First-principles data

formula & symmetry & system & method & Bader charge of the Ag atom (defect charge +1) [e] & Bader charge of the Ag atom (defect charge -1) [e] \\
\hline
Ge4Se3S & P-1, No. 2 & interstitial silver, an ordered alloy & r2SCAN+rVV10 & 0.20 & 0.16 \\